## monoclinic Zn5S4Se (space group Cm, #8)
GGA-PBE results
lattice constant a: 6.732 Å
b-axis length: 3.887 Å
unit cell dimension c: 16.06 Å

## rhombohedral Ga2AsSb (space group R3m, #160), silicon dopant on a gallium site (next to 3 As and 1 Sb), x_Si = 6.25%
GGA-PBEsol results
lattice constant a: 4.183 Å
unit cell dimension c: 40.65 Å
average of the 4 shortest interatomic distances from the doping site: 2.519 Å
lattice volume change on a per-atom basis: 0.258 %